Relaxed structures from a DFT study of the reaction N2H4(g) + H* → N2H3* + H2(g) (exchange with a surface group; the molecule's H atom bonds to the surface group's H atom, and the rest of the molecule stays on the surface) at a surface Ga atom on otherwise clean GaN(10-10)

They can include metastable forms and reference structures, such as a clean host or a free molecule. Learned potentials proposed many of the starting structures, and made any amorphous part.

A slab (Ga48H22N50), relaxed in r2SCAN+rVV10 with the first 48 atoms held:
120
Lattice="12.7076 0 0 0 10.3482 0 0 0 25" pbc="T T F"
H 0 4.658 6
H 3.177 4.658 6
H 6.354 4.658 6
H 9.531 4.658 6
H 0 9.832 6
H 3.177 9.832 6
H 6.354 9.832 6
H 9.531 9.832 6
H 0 2.281 6.529
H 3.177 2.281 6.529
H 6.354 2.281 6.529
H 9.531 2.281 6.529
H 0 7.455 6.529
H 3.177 7.455 6.529
H 6.354 7.455 6.529
H 9.531 7.455 6.529
Ga 0 0 7.483
Ga 3.177 0 7.483
Ga 6.354 0 7.483
Ga 9.531 0 7.483
N 0 1.949 7.483
N 3.177 1.949 7.483
N 6.354 1.949 7.483
N 9.531 1.949 7.483
Ga 0 5.174 7.483
Ga 3.177 5.174 7.483
Ga 6.354 5.174 7.483
Ga 9.531 5.174 7.483
N 0 7.123 7.483
N 3.177 7.123 7.483
N 6.354 7.123 7.483
N 9.531 7.123 7.483
Ga 1.589 2.587 8.4
Ga 4.765 2.587 8.4
Ga 7.942 2.587 8.4
Ga 11.119 2.587 8.4
N 1.589 4.536 8.4
N 4.765 4.536 8.4
N 7.942 4.536 8.4
N 11.119 4.536 8.4
Ga 1.589 7.761 8.4
Ga 4.765 7.761 8.4
Ga 7.942 7.761 8.4
Ga 11.119 7.761 8.4
N 1.589 9.71 8.4
N 4.765 9.71 8.4
N 7.942 9.71 8.4
N 11.119 9.71 8.4
N 1.603 1.933 10.209
N 4.756 1.927 10.224
N 7.942 1.936 10.237
N 11.113 1.927 10.208
Ga 1.59 5.124 10.242
Ga 4.762 5.133 10.237
Ga 7.947 5.122 10.248
Ga 11.117 5.127 10.248
N 1.595 7.091 10.216
N 4.765 7.1 10.223
N 7.943 7.093 10.223
N 11.112 7.093 10.217
Ga 1.595 10.327 10.23
Ga 4.764 10.317 10.248
Ga 7.945 10.322 10.248
Ga 11.112 10.319 10.232
Ga 0.005 2.6 11.09
Ga 6.329 2.567 11.147
Ga 9.548 2.582 11.141
Ga 0 7.736 11.09
Ga 3.173 7.768 11.099
Ga 6.357 7.771 11.097
Ga 9.532 7.759 11.108
N 0.001 9.67 11.122
Ga 3.18 2.568 11.173
N 0.003 4.538 11.16
N 3.187 4.516 11.166
N 6.341 4.515 11.162
N 9.531 4.522 11.176
N 3.167 9.701 11.172
N 6.356 9.703 11.168
N 9.538 9.698 11.177
N 0 1.908 12.872
N 3.168 1.939 13.031
N 6.329 1.933 13.013
N 9.56 1.916 13.044
Ga 3.109 5.107 13.031
Ga 6.392 5.123 13.022
N 0.002 7.086 12.992
N 3.164 7.072 12.998
N 6.355 7.071 12.992
N 9.541 7.08 13.006
Ga -0.001 10.322 12.962
Ga 3.171 0.001 13.083
Ga 0.001 5.114 13.096
Ga 9.561 5.111 13.106
Ga 6.358 10.336 13.094
Ga 9.533 10.324 13.092
Ga 7.939 2.715 13.632
Ga 1.584 7.915 13.624
Ga 4.761 7.912 13.589
Ga 7.944 7.902 13.624
Ga 11.127 7.91 13.629
Ga 1.535 2.659 13.772
Ga 11.194 2.671 13.783
N 1.583 4.503 13.923
N 4.76 4.505 13.86
N 7.94 4.517 13.899
N 11.134 4.507 13.925
N 1.56 9.718 13.916
N 4.758 9.689 13.873
N 7.947 9.69 13.902
N 11.151 9.714 13.921
Ga 4.748 2.532 14.029
H 4.762 4.828 14.827
H 1.09 0.646 15.273
H 11.673 0.649 15.296
N 0.766 1.618 15.507
N 12.001 1.619 15.522
H 4.736 2.148 15.538
H 1.108 1.884 16.425
H 11.682 1.882 16.449

A slab (Ga48H22N50), relaxed in r2SCAN+rVV10 with the first 48 atoms held:
120
Lattice="12.7076 0 0 0 10.3482 0 0 0 25" pbc="T T F"
H 0 4.658 6
H 3.177 4.658 6
H 6.354 4.658 6
H 9.531 4.658 6
H 0 9.832 6
H 3.177 9.832 6
H 6.354 9.832 6
H 9.531 9.832 6
H 0 2.281 6.529
H 3.177 2.281 6.529
H 6.354 2.281 6.529
H 9.531 2.281 6.529
H 0 7.455 6.529
H 3.177 7.455 6.529
H 6.354 7.455 6.529
H 9.531 7.455 6.529
Ga 0 0 7.483
Ga 3.177 0 7.483
Ga 6.354 0 7.483
Ga 9.531 0 7.483
N 0 1.949 7.483
N 3.177 1.949 7.483
N 6.354 1.949 7.483
N 9.531 1.949 7.483
Ga 0 5.174 7.483
Ga 3.177 5.174 7.483
Ga 6.354 5.174 7.483
Ga 9.531 5.174 7.483
N 0 7.123 7.483
N 3.177 7.123 7.483
N 6.354 7.123 7.483
N 9.531 7.123 7.483
Ga 1.589 2.587 8.4
Ga 4.765 2.587 8.4
Ga 7.942 2.587 8.4
Ga 11.119 2.587 8.4
N 1.589 4.536 8.4
N 4.765 4.536 8.4
N 7.942 4.536 8.4
N 11.119 4.536 8.4
Ga 1.589 7.761 8.4
Ga 4.765 7.761 8.4
Ga 7.942 7.761 8.4
Ga 11.119 7.761 8.4
N 1.589 9.71 8.4
N 4.765 9.71 8.4
N 7.942 9.71 8.4
N 11.119 9.71 8.4
N 1.605 1.929 10.221
N 4.764 1.922 10.215
N 7.934 1.931 10.227
N 11.113 1.923 10.218
Ga 1.595 5.139 10.23
Ga 4.763 5.144 10.237
Ga 7.946 5.134 10.246
Ga 11.112 5.142 10.235
N 1.594 7.095 10.207
N 4.756 7.104 10.232
N 7.951 7.098 10.232
N 11.113 7.098 10.207
Ga 1.591 10.312 10.242
Ga 4.761 10.304 10.248
Ga 7.946 10.31 10.248
Ga 11.117 10.304 10.244
Ga 0.006 2.558 11.091
Ga 3.201 2.567 11.145
Ga 6.329 2.569 11.141
Ga 9.526 2.581 11.108
N 0.002 4.495 11.128
Ga 0 7.777 11.09
Ga 3.152 7.769 11.132
Ga 6.356 7.769 11.102
Ga 9.552 7.76 11.138
N 3.182 4.518 11.174
N 6.342 4.517 11.165
N 9.536 4.523 11.182
N 0.001 9.713 11.152
N 3.172 9.7 11.166
N 6.356 9.7 11.161
N 9.533 9.697 11.169
N 0 7.078 12.871
N 0 1.916 12.993
N 3.19 1.93 13.006
N 6.329 1.929 13
N 9.541 1.911 13.007
Ga 0 5.143 12.969
Ga 3.139 5.141 13.029
Ga 6.393 5.129 13.026
N 3.146 7.078 13.035
N 6.355 7.073 13.001
N 9.557 7.085 13.038
Ga 9.531 5.145 13.097
Ga -0.001 10.292 13.086
Ga 3.141 10.314 13.093
Ga 6.358 10.328 13.081
Ga 9.562 10.291 13.097
Ga 1.597 2.719 13.625
Ga 7.929 2.707 13.624
Ga 11.126 2.733 13.631
Ga 4.752 7.916 13.598
Ga 7.952 7.908 13.628
Ga 11.187 7.848 13.778
Ga 1.516 7.852 13.775
N 1.566 4.533 13.924
N 4.763 4.494 13.866
N 7.94 4.507 13.909
N 11.15 4.54 13.928
N 1.576 9.683 13.911
N 4.76 9.696 13.859
N 7.946 9.699 13.887
N 11.133 9.682 13.915
Ga 4.762 2.516 14.029
H 4.776 4.815 14.834
H 1.053 5.827 15.297
H 11.636 5.817 15.267
H 4.76 2.136 15.533
N 0.722 6.796 15.519
N 11.958 6.789 15.51
H 11.621 7.043 16.434
H 1.042 7.07 16.442

A slab (Ga48H22N50), relaxed in r2SCAN+rVV10 with the first 48 atoms held:
120
Lattice="12.7076 0 0 0 10.3482 0 0 0 25" pbc="T T F"
H 0 4.658 6
H 3.177 4.658 6
H 6.354 4.658 6
H 9.531 4.658 6
H 0 9.832 6
H 3.177 9.832 6
H 6.354 9.832 6
H 9.531 9.832 6
H 0 2.281 6.529
H 3.177 2.281 6.529
H 6.354 2.281 6.529
H 9.531 2.281 6.529
H 0 7.455 6.529
H 3.177 7.455 6.529
H 6.354 7.455 6.529
H 9.531 7.455 6.529
Ga 0 0 7.483
Ga 3.177 0 7.483
Ga 6.354 0 7.483
Ga 9.531 0 7.483
N 0 1.949 7.483
N 3.177 1.949 7.483
N 6.354 1.949 7.483
N 9.531 1.949 7.483
Ga 0 5.174 7.483
Ga 3.177 5.174 7.483
Ga 6.354 5.174 7.483
Ga 9.531 5.174 7.483
N 0 7.123 7.483
N 3.177 7.123 7.483
N 6.354 7.123 7.483
N 9.531 7.123 7.483
Ga 1.589 2.587 8.4
Ga 4.765 2.587 8.4
Ga 7.942 2.587 8.4
Ga 11.119 2.587 8.4
N 1.589 4.536 8.4
N 4.765 4.536 8.4
N 7.942 4.536 8.4
N 11.119 4.536 8.4
Ga 1.589 7.761 8.4
Ga 4.765 7.761 8.4
Ga 7.942 7.761 8.4
Ga 11.119 7.761 8.4
N 1.589 9.71 8.4
N 4.765 9.71 8.4
N 7.942 9.71 8.4
N 11.119 9.71 8.4
N 1.595 1.93 10.222
N 4.77 1.92 10.211
N 7.933 1.93 10.226
N 11.121 1.926 10.224
Ga 1.585 5.136 10.235
Ga 4.768 5.143 10.227
Ga 7.944 5.131 10.244
N 1.582 7.095 10.209
N 4.767 7.1 10.21
N 7.933 7.096 10.228
N 11.122 7.1 10.226
Ga 1.587 10.314 10.242
Ga 4.766 10.308 10.243
Ga 7.939 10.312 10.248
Ga 11.122 10.305 10.25
Ga 11.122 5.136 10.251
Ga 0.008 2.582 11.108
Ga 3.202 2.558 11.132
Ga 6.329 2.568 11.143
Ga 9.526 2.584 11.105
N 3.186 4.502 11.138
Ga 0.011 7.762 11.123
Ga 3.17 7.775 11.091
Ga 6.339 7.767 11.119
Ga 9.528 7.76 11.105
N 0.01 4.522 11.18
N 6.342 4.517 11.162
N 9.531 4.523 11.174
N 0.004 9.699 11.17
N 3.175 9.708 11.152
N 6.353 9.698 11.166
N 9.53 9.697 11.165
N 3.162 7.075 12.898
N 0.014 1.918 13.007
N 3.199 1.933 12.994
N 6.326 1.922 13.002
N 9.533 1.909 13
Ga 3.152 5.143 12.965
Ga 6.395 5.132 13.02
N 0.003 7.083 13.009
N 6.33 7.072 13.022
N 9.521 7.08 13.002
Ga 0.004 5.141 13.095
Ga 9.533 5.132 13.101
Ga 0.03 10.303 13.097
Ga 3.168 10.32 13.073
Ga 6.333 10.316 13.092
Ga 9.531 10.308 13.088
Ga 1.616 2.73 13.629
Ga 7.924 2.708 13.624
Ga 11.123 2.726 13.631
Ga 7.926 7.907 13.629
Ga 11.117 7.907 13.621
Ga 1.603 7.862 13.737
Ga 4.706 7.866 13.682
N 4.76 4.501 13.845
N 1.623 4.542 13.938
N 7.935 4.507 13.904
N 11.128 4.518 13.914
N 1.605 9.692 13.918
N 4.751 9.678 13.888
N 7.935 9.696 13.892
N 11.127 9.697 13.892
Ga 4.762 2.526 14.019
H 4.763 4.829 14.81
H 2.19 5.988 15.344
H 4.749 2.156 15.529
N 2.188 7 15.571
N 3.527 7.506 15.778
H 3.462 8.527 15.833
H 1.596 7.168 16.38
H 3.912 7.16 16.653

A slab (Ga48H20N50), relaxed in r2SCAN+rVV10 with the first 48 atoms held:
118
Lattice="12.7076 0 0 0 10.3482 0 0 0 25" pbc="T T F"
H 0 4.658 6
H 3.177 4.658 6
H 6.354 4.658 6
H 9.531 4.658 6
H 0 9.832 6
H 3.177 9.832 6
H 6.354 9.832 6
H 9.531 9.832 6
H 0 2.281 6.529
H 3.177 2.281 6.529
H 6.354 2.281 6.529
H 9.531 2.281 6.529
H 0 7.455 6.529
H 3.177 7.455 6.529
H 6.354 7.455 6.529
H 9.531 7.455 6.529
Ga 0 0 7.483
Ga 3.177 0 7.483
Ga 6.354 0 7.483
Ga 9.531 0 7.483
N 0 1.949 7.483
N 3.177 1.949 7.483
N 6.354 1.949 7.483
N 9.531 1.949 7.483
Ga 0 5.174 7.483
Ga 3.177 5.174 7.483
Ga 6.354 5.174 7.483
Ga 9.531 5.174 7.483
N 0 7.123 7.483
N 3.177 7.123 7.483
N 6.354 7.123 7.483
N 9.531 7.123 7.483
Ga 1.589 2.587 8.4
Ga 4.765 2.587 8.4
Ga 7.942 2.587 8.4
Ga 11.119 2.587 8.4
N 1.589 4.536 8.4
N 4.765 4.536 8.4
N 7.942 4.536 8.4
N 11.119 4.536 8.4
Ga 1.589 7.761 8.4
Ga 4.765 7.761 8.4
Ga 7.942 7.761 8.4
Ga 11.119 7.761 8.4
N 1.589 9.71 8.4
N 4.765 9.71 8.4
N 7.942 9.71 8.4
N 11.119 9.71 8.4
N 1.588 1.923 10.204
N 4.75 1.932 10.237
N 7.957 1.931 10.234
N 11.114 1.925 10.204
Ga 1.58 5.128 10.242
Ga 4.759 5.136 10.234
Ga 7.955 5.127 10.246
Ga 11.12 5.127 10.249
N 1.597 7.093 10.218
N 4.767 7.099 10.223
N 7.942 7.095 10.224
N 11.113 7.094 10.215
Ga 1.581 10.315 10.24
Ga 4.761 10.316 10.245
Ga 7.956 10.314 10.247
Ga 11.122 10.318 10.242
Ga 3.129 2.568 11.149
Ga 6.358 2.575 11.092
Ga 12.706 2.594 11.12
N 0.002 4.533 11.15
Ga 12.705 7.746 11.1
Ga 3.174 7.77 11.1
Ga 6.357 7.77 11.096
Ga 9.537 7.761 11.111
N 12.706 9.677 11.144
Ga 9.569 2.58 11.154
N 3.191 4.51 11.165
N 6.34 4.517 11.172
N 9.527 4.52 11.174
N 3.174 9.704 11.166
N 6.357 9.703 11.162
N 9.537 9.699 11.175
N -0.001 1.915 12.878
N 6.367 1.917 13.003
N 9.568 1.914 13.049
Ga 3.069 5.119 13.024
Ga 6.419 5.151 13.025
N 3.185 7.067 12.995
N 6.351 7.084 13.003
N 9.538 7.076 13.001
N 12.702 7.065 12.98
Ga 0.007 10.343 13.031
N 3.115 1.922 13.054
Ga 9.576 5.113 13.104
Ga 12.704 5.097 13.093
Ga 3.151 10.319 13.089
Ga 6.369 10.304 13.079
Ga 9.549 10.321 13.1
Ga 4.739 2.61 13.604
Ga 7.98 2.728 13.639
Ga 1.573 7.88 13.621
Ga 4.756 7.927 13.608
Ga 7.959 7.902 13.632
Ga 11.135 7.902 13.633
Ga 11.216 2.649 13.854
N 1.582 4.506 13.908
N 4.765 4.488 13.872
N 7.942 4.524 13.908
N 11.129 4.5 13.914
N 1.573 9.669 13.883
N 4.764 9.713 13.883
N 7.949 9.692 13.899
N 11.144 9.697 13.916
Ga 1.464 2.636 13.974
H 4.745 4.738 14.86
H 11.704 0.862 15.582
N 12.021 1.838 15.596
N 0.795 1.885 15.645
H 1.081 0.908 15.674
H 11.687 2.275 16.449

A slab (Ga48H20N50), relaxed in r2SCAN+rVV10 with the first 48 atoms held:
118
Lattice="12.7076 0 0 0 10.3482 0 0 0 25" pbc="T T F"
H 0 4.658 6
H 3.177 4.658 6
H 6.354 4.658 6
H 9.531 4.658 6
H 0 9.832 6
H 3.177 9.832 6
H 6.354 9.832 6
H 9.531 9.832 6
H 0 2.281 6.529
H 3.177 2.281 6.529
H 6.354 2.281 6.529
H 9.531 2.281 6.529
H 0 7.455 6.529
H 3.177 7.455 6.529
H 6.354 7.455 6.529
H 9.531 7.455 6.529
Ga 0 0 7.483
Ga 3.177 0 7.483
Ga 6.354 0 7.483
Ga 9.531 0 7.483
N 0 1.949 7.483
N 3.177 1.949 7.483
N 6.354 1.949 7.483
N 9.531 1.949 7.483
Ga 0 5.174 7.483
Ga 3.177 5.174 7.483
Ga 6.354 5.174 7.483
Ga 9.531 5.174 7.483
N 0 7.123 7.483
N 3.177 7.123 7.483
N 6.354 7.123 7.483
N 9.531 7.123 7.483
Ga 1.589 2.587 8.4
Ga 4.765 2.587 8.4
Ga 7.942 2.587 8.4
Ga 11.119 2.587 8.4
N 1.589 4.536 8.4
N 4.765 4.536 8.4
N 7.942 4.536 8.4
N 11.119 4.536 8.4
Ga 1.589 7.761 8.4
Ga 4.765 7.761 8.4
Ga 7.942 7.761 8.4
Ga 11.119 7.761 8.4
N 1.589 9.71 8.4
N 4.765 9.71 8.4
N 7.942 9.71 8.4
N 11.119 9.71 8.4
N 1.581 1.922 10.215
N 4.771 1.923 10.217
N 7.945 1.922 10.22
N 11.12 1.922 10.221
Ga 1.583 5.146 10.237
Ga 7.945 5.145 10.246
Ga 4.765 5.153 10.23
N 1.586 7.098 10.207
N 4.771 7.1 10.206
N 7.926 7.103 10.238
N 11.129 7.102 10.234
Ga 1.583 10.301 10.243
Ga 4.766 10.3 10.242
Ga 7.943 10.296 10.247
Ga 11.124 10.297 10.25
Ga 11.123 5.141 10.252
Ga 3.172 2.568 11.081
Ga 6.358 2.581 11.092
Ga 9.535 2.586 11.103
Ga 12.706 2.586 11.107
N 3.186 4.501 11.148
Ga 0.027 7.754 11.15
Ga 3.18 7.775 11.105
Ga 9.529 7.756 11.115
N 3.175 9.711 11.139
N 0.008 4.524 11.18
N 6.339 4.522 11.179
N 9.528 4.523 11.175
Ga 6.318 7.76 11.16
N 0.002 9.692 11.166
N 6.354 9.695 11.157
N 9.532 9.694 11.163
N 3.183 7.094 12.875
N 0.007 1.9 12.997
N 3.162 1.902 12.976
N 6.365 1.9 12.987
N 9.534 1.903 12.994
Ga 3.124 5.191 12.981
Ga 6.405 5.176 13.044
N 0.033 7.085 13.047
N 9.529 7.081 13.013
Ga 0.003 5.148 13.106
Ga 9.54 5.137 13.103
N 6.305 7.097 13.061
Ga 0.034 10.28 13.094
Ga 3.172 10.264 13.069
Ga 6.328 10.265 13.078
Ga 9.534 10.297 13.084
Ga 4.76 2.608 13.611
Ga 1.585 2.73 13.624
Ga 7.952 2.721 13.625
Ga 11.127 2.715 13.63
Ga 7.924 7.898 13.645
Ga 11.135 7.9 13.64
Ga 1.671 7.832 13.823
N 1.617 4.526 13.924
N 4.756 4.473 13.865
N 7.936 4.512 13.911
N 11.126 4.505 13.911
Ga 4.662 7.837 13.933
N 1.601 9.68 13.906
N 4.756 9.705 13.89
N 7.94 9.694 13.886
N 11.126 9.695 13.889
H 4.682 4.843 14.817
N 3.954 6.95 15.54
N 2.483 7.059 15.601
H 2.102 6.122 15.746
H 4.3 7.295 16.428
H 2.204 7.659 16.372

A slab (Ga48H20N50), relaxed in r2SCAN+rVV10 with the first 48 atoms held:
118
Lattice="12.7076 0 0 0 10.3482 0 0 0 25" pbc="T T F"
H 0 4.658 6
H 3.177 4.658 6
H 6.354 4.658 6
H 9.531 4.658 6
H 0 9.832 6
H 3.177 9.832 6
H 6.354 9.832 6
H 9.531 9.832 6
H 0 2.281 6.529
H 3.177 2.281 6.529
H 6.354 2.281 6.529
H 9.531 2.281 6.529
H 0 7.455 6.529
H 3.177 7.455 6.529
H 6.354 7.455 6.529
H 9.531 7.455 6.529
Ga 0 0 7.483
Ga 3.177 0 7.483
Ga 6.354 0 7.483
Ga 9.531 0 7.483
N 0 1.949 7.483
N 3.177 1.949 7.483
N 6.354 1.949 7.483
N 9.531 1.949 7.483
Ga 0 5.174 7.483
Ga 3.177 5.174 7.483
Ga 6.354 5.174 7.483
Ga 9.531 5.174 7.483
N 0 7.123 7.483
N 3.177 7.123 7.483
N 6.354 7.123 7.483
N 9.531 7.123 7.483
Ga 1.589 2.587 8.4
Ga 4.765 2.587 8.4
Ga 7.942 2.587 8.4
Ga 11.119 2.587 8.4
N 1.589 4.536 8.4
N 4.765 4.536 8.4
N 7.942 4.536 8.4
N 11.119 4.536 8.4
Ga 1.589 7.761 8.4
Ga 4.765 7.761 8.4
Ga 7.942 7.761 8.4
Ga 11.119 7.761 8.4
N 1.589 9.71 8.4
N 4.765 9.71 8.4
N 7.942 9.71 8.4
N 11.119 9.71 8.4
N 1.581 1.926 10.204
N 4.77 1.924 10.204
N 7.929 1.933 10.236
N 11.13 1.93 10.235
Ga 1.58 5.129 10.241
Ga 4.767 5.138 10.231
Ga 7.943 5.125 10.247
N 1.584 7.093 10.217
N 4.773 7.098 10.218
N 7.942 7.094 10.223
N 11.121 7.095 10.222
Ga 1.582 10.318 10.237
Ga 4.767 10.316 10.237
Ga 7.945 10.316 10.247
Ga 11.124 5.125 10.253
Ga 11.124 10.314 10.25
Ga 3.176 2.583 11.097
Ga 9.531 2.583 11.114
N 3.188 4.528 11.145
Ga 0 7.761 11.11
Ga 3.174 7.754 11.088
Ga 6.357 7.771 11.1
Ga 9.533 7.761 11.106
N 3.174 9.681 11.134
Ga 0.027 2.58 11.153
Ga 6.321 2.567 11.153
N 0.004 4.52 11.173
N 6.34 4.514 11.17
N 9.528 4.522 11.171
N 0.005 9.699 11.175
N 6.354 9.704 11.167
N 9.532 9.697 11.168
N 3.167 1.918 12.867
N 9.529 1.909 13.012
Ga 3.116 5.117 13.014
Ga 6.382 5.124 13.033
N 0.009 7.075 13.001
N 3.179 7.071 12.984
N 6.35 7.072 12.999
N 9.532 7.077 12.999
Ga 3.174 10.335 13.009
N 0.036 1.916 13.051
N 6.31 1.925 13.053
Ga 0.029 5.111 13.103
Ga 9.537 5.127 13.096
Ga 0.008 10.322 13.1
Ga 6.356 10.325 13.09
Ga 9.536 10.309 13.094
Ga 7.927 2.717 13.644
Ga 11.136 2.721 13.643
Ga 1.596 7.906 13.628
Ga 4.758 7.922 13.593
Ga 7.943 7.901 13.629
Ga 11.127 7.896 13.632
Ga 1.67 2.657 13.841
Ga 4.66 2.518 13.918
N 1.607 4.511 13.916
N 4.756 4.478 13.857
N 7.934 4.517 13.902
N 11.125 4.515 13.898
N 1.614 9.701 13.91
N 4.749 9.704 13.873
N 7.94 9.69 13.896
N 11.126 9.687 13.901
H 4.726 4.756 14.839
H 2.286 0.831 15.474
N 2.491 1.836 15.572
N 3.936 2.098 15.663
H 4.346 1.252 16.047
H 2.068 2.172 16.433
